HSE06 run on interstitial hydrogen near the interface of SiO2 with Si0.75Ge0.25(001) pseudomorphically strained to Si, 6.8 Å into the Si0.75Ge0.25 from interface 2, bonded to 1 Ge + 1 Si at charge +1, bonded to 1 Si at charge -1 (remark: one site in one model; a metastable level; this method missed its lab check) finished: transition level above valence band of Si0.75Ge0.25 (+1/0) = 0.66 eV, transition level below conduction band of Si0.75Ge0.25 (+1/0) = 0.26 eV, transition level above valence band of amorphous SiO2 (+1/0) = 5.07 eV, transition level below conduction band of amorphous SiO2 (+1/0) = 2.40 eV
RPBE-D3//r2SCAN+rVV10 run on EtOH adsorbed on hydroxylated β-Ga2O3(010), with 5.8 terminal OH and 5.8 bridging OH per nm², coverage 0.73 per nm², intact (remark: not checked against measurements) finished: adsorption energy (negative if bound) = -0.83 eV
harmonic transition-state theory on RPBE//rev-vdW-DF2 run on the reaction TiCpNCl2* → TiCpCl2* + N* on N/Ti-terminated TiN(100) (remark: DFT didn't follow the whole path) finished: log10 of the forward rate constant in s⁻¹ (200 °C) = -16.2, log10 of the forward rate constant in s⁻¹ (300 °C) = -11.4, log10 of the forward rate constant in s⁻¹ (400 °C) = -8.0, log10 of the backward rate constant in s⁻¹ (300 °C, per site at unit coverages) = 9.4
optB88-vdW//rev-vdW-DF2 run on the reaction MoO2Cl2* + H* → MoO2Cl* + HCl* on Mo(110) precovered with 5.3 H per nm², 1.12 nm² cell (remark: the same calculation in rev-vdW-DF2 missed its lab check on clean surfaces' barriers; it may split as it lands; only an estimate, as no saddle converged) finished: activation barrier from the separately adsorbed reactants = 2.96 eV
r2SCAN run on N_O with added H near the a-Al2O3/a-InGaZnO4 interface, 2.5 Å into the amorphous InGaZnO4 from interface 1 (remark: one site in one model; shallow levels aren't counted; the passivant doesn't stay bonded at the defect; includes a wider rearrangement of the stack) finished: stable charge with the Fermi level at the VBM of amorphous InGaZnO4 = 4 e, stable charge with the Fermi level at the CBM of amorphous InGaZnO4 = 0.00 e
HISS run on near-interface regular Ga–O bond, a-Al2O3 on a-InGa3Zn2O8, 1.3 Å into the amorphous Al2O3 from interface 1, total charge 0, reaction: among the atoms of Ga-O + H2, a step that breaks H-H and forms O-H and Al-H (remark: one path at one site in one model; a more direct path may be much lower; a higher saddle may be missing; not checked against measurements) finished: forward barrier = 1.47 eV, reverse barrier = 0.49 eV
rev-vdW-DF2 run on bilayer MoS2 (0° twist, sliding from AbA BcB to AbA CaC), sites lettered from the bottom, anions in capitals (remark: the same calculation in r2SCAN+rVV10 missed its lab check; sensitive to the choice of valence shells) finished: width of a shear domain wall (Frenkel-Kontorova model) = 3.83 nm
r2SCAN+rVV10 run on EtOH adsorbed on amorphous SiO2 with 4.1 OH per nm², coverage 0.69 per nm², intact (remark: one small patch, and a learned potential made the glass; the surface is metastable, as it has a lower form) finished: net Bader charge on the adsorbate = 0.04 e, vacuum level shift on adsorption = -0.11 eV
r2SCAN run on amorphous multicomponent oxide with In, Ga and Zn cations in a mole ratio of 5:1:6, In atom (with a share of the trapped electrons; neighbours O at 2.22, 2.27, 2.31 and 2.62 Å; nearest metal Zn at 2.91 Å; 2.6 Å from the defect) at an O vacancy holding one H (charge -1; as H on metal; the missing O was bonded to 4 In; nearest metals In at 1.7 Å, In at 2.2 Å, In at 2.3 Å, In at 2.6 Å and In at 3.7 Å) (remark: such values missed their lab check, which had only other elements; a learned potential made the glass; it may ionize in a larger cell; metals trap two of the electrons, and in HSE06 such forms are almost never as stable as charge +1; the sign means little, as η is near 1) finished: quadrupole coupling C_Q of ¹¹⁵In = 154 MHz, field-gradient asymmetry η = 0.90
r2SCAN+rVV10 run on 5-layer stack of WS2 in AbA CaC BcB CbC BaB stacking, sites lettered from the bottom, anions in capitals (remark: not checked against measurements) finished: conduction band minimum relative to the vacuum above (at 0.53 of the way from Γ to K) = -4.113 eV, share of the conduction band minimum on layer 1 from the bottom = 3 %, share of the conduction band minimum on layer 2 from the bottom = 15 %, share of the conduction band minimum on layer 3 from the bottom = 39 %, share of the conduction band minimum on layer 4 from the bottom = 35 %, share of the conduction band minimum on layer 5 from the bottom = 8 %
PBEsol on HSE06 geometries run on alpha-gallium mononitride, As_N, charge +1, spin 1/2, about C1 symmetry, nucleus: As with 4 Ga at 2.28 to 2.36 Å, part of the defect and with the most spin finished: quadrupole coupling eQVzz/h of ⁷⁵As = 159 MHz, net spin on the atom (in its Voronoi cell) = 0.272 electrons
r2SCAN run on Cu at the coincidence interface of Mo(110) with Ti-terminated TiN(111), substituting on the most compressed Mo site, one solute atom per 0.98 nm², matched at 14:13 surface cells, rotated by 0.8°, TiN strained by 0.2% and -2.7% (remark: not checked against measurements; an idealized interface, with no sites tried inside the TiN) finished: segregation energy from a substitutional site in bulk Mo (negative if bound) = 0.17 eV
CCSD(T)//ωB97X-D3(BJ) run on the gas-phase dissociative ionization e⁻ + Zn(iBu) → Zn⁺ + iBu + 2 e⁻ (remark: not checked against measurements) finished: thermochemical threshold energy at 0 K = 10.03 eV
transition-state theory on r2SCAN+rVV10 (no better than guessing on published processes) run on bare W(110) versus amorphous Si3N4 with 4.3 NH2 and 4.3 NH per nm², initial uptake of HfCl4 after the inhibitor CF3COOH (100 Pa; a full layer wherever it stays), precursor at 10 Pa (remark: this method missed its lab check on sticking probabilities; first steps on ideal surfaces, not a film's selectivity; one patch of a glass that a learned potential made; the limits are for a further step that takes 1 s or no time; the slab has a lower form; this approach missed its lab check on selectivity; uptake on Si3N4 is rough; uptake on W(110) is rough) finished: lower limit of log10 of the uptake rate on W(110) over that on Si3N4 (350 °C) = 4.3, upper limit of log10 of the uptake rate on W(110) over that on Si3N4 (350 °C) = 7.9
r2SCAN+rVV10 run on a 4-atom In cluster on Al(111), lowest flat-lying form finished: shortest In-In distance within the cluster = 3.07 Å, shortest distance to a surface Al atom = 2.88 Å, net Hirshfeld spin moment on the cluster = 0.0 μB, adhesion energy against the free cluster frozen in this shape (positive if bound) = 5.53 eV
HSE06-D3(BJ)//r2SCAN+rVV10 with a ωB97M-V cluster correction run on otherwise H-passivated Ge(001)-2×1 surface, reaction GeH4(g) → GeH3* + H* (dissociative adsorption; GeH3 goes to the Ge atom and H to the Sn atom) at the two atoms of one dimer (bare Ge and bare Sn), 2.56 nm² cell (remark: not checked against measurements; other bonds change too; the product isn't quite the equation's) finished: reaction energy (from the separated reactants to the product) = -0.13 eV
rev-vdW-DF2 run on the reaction SiCl(CH3)3* → Si(CH3)3* + Cl* on Ir(111) finished: Si-Cl distance in the transition state (breaking bond) = 2.49 Å, magnitude of the transition state's imaginary frequency (rigid slab) = 139 cm-1, net Bader charge on the adsorbate in the transition state = 0.05 e, zero-point correction to the forward barrier = -0.01 eV
scalar-relativistic LDA run on an isolated pair of neutral Ne and Re atoms, lowest electronic state found, relative to the separate atoms (remark: not checked against measurements; lacks spin-orbit coupling, which matters here) finished: interaction energy (1.5 Å apart) = 8.644 eV, interaction energy (1.6 Å apart) = 5.966 eV, interaction energy (1.8 Å apart) = 2.775 eV, interaction energy (2 Å apart) = 1.310 eV, interaction energy (2.2 Å apart) = 0.641 eV, interaction energy (2.4 Å apart) = 0.307 eV
HSE06 on r2SCAN geometries run on non-crystalline In-Zn oxide of metal composition In:Zn = 5:1, In atom (bonded to 6 O; 3.54 Å from the defect) at an O vacancy holding two H (charge 0; as two H on metals; the missing O was bonded to 4 In and 1 Zn; nearest metals Zn at 1.7 Å, In at 2.4 Å, In at 2.6 Å, In at 2.7 Å and In at 2.7 Å) (remark: such values missed their lab check, which had only other elements; a learned potential made the glass) finished: quadrupole coupling C_Q of ¹¹⁵In = -226 MHz
ωB97M-V/C-PCM//B3LYP-D4 run on aqueous-phase Al–N bond scission in the AlN cluster model Al(OH)2(H2O)-NHAl(OH)2(H2O) by CH3COOH, 3 further explicit waters, etchant at 1 mol/L, a path on which the metal first binds the new group (remark: this method missed its lab check; the metal has fewer neighbors than in many solids, so may react far more easily than its film; the metal may hold too few waters; ωB97M-V's barriers on metals are below measured ones; forms with a further bridge, which can be much lower, were left out) finished: Gibbs energy barrier at 25 °C (largest rise from the reactants or any minimum reached first) = 48.2 kJ/mol, log10 of the Eyring rate per bond in s⁻¹ (25 °C, 1 mol/L of etchant) = 4.4
LAK ΔSCF on r2SCAN geometries run on amorphous multicomponent oxide with In, Ga and Zn cations in a mole ratio of 1:1:2, Ga atom (neighbours O at 1.79, 1.84, 1.92 and 1.95 Å; nearest metal Zn at 2.73 Å; 2.45 Å from the defect) at interstitial H (charge +1; as a hydroxyl; nearest metals Ga at 2.5 Å, Zn at 2.6 Å, Zn at 2.6 Å, Ga at 2.7 Å and In at 2.7 Å) (remark: not checked against measurements; a learned potential made the glass; without the cell's charged background, about 0.2 eV higher per unit of positive charge) finished: core-level Ga 2p binding-energy shift (relative to its element's mean in the defect-free film) = 0.14 eV
PBEsol run on Ru (elemental ruthenium) (P6_3/mmc), atomic H adsorbate on the (0001)-oriented surface, unreconstructed, with the A step (close-packed, with a square microfacet), on the vicinal (01-19) surface with terraces 10.5 Å wide on average, between A and B steps in turn, one H per 8.1 Å of step, with H at the step, in an hcp hollow, bonded to 2 Ru of the step's foot and 1 Ru of the terrace (remark: not checked against measurements; on a coarse k-mesh; may be a saddle) finished: energy above its best site at the step = 0.11 eV
r2SCAN+rVV10 run on wurtzite Al0.75Sc0.25N with Zr on 6.25% of the cation sites and compensating vacancies on 2.08% of the cation sites, stress-free, one quasi-random Al32Sc12Zr3N48 cell finished: static permittivity perpendicular to c (at fixed strain) = 9.64, static permittivity along c (at fixed strain) = 15.10
RPBE//PBE0-D3(BJ) run on gas-phase reaction RuO3 → RuO + O2 (remark: not checked against measurements; spin-orbit coupling is treated only roughly) finished: reaction enthalpy at 298 K = 479.2 kJ/mol